Formula & Symmetry & Functional & Computed least direct gap [eV] \\
\hline
C$_{11}$H$_{11}$ClN$_{2}$O$_{3}$ & P-1 & r2SCAN+rVV10 & 3.01 \\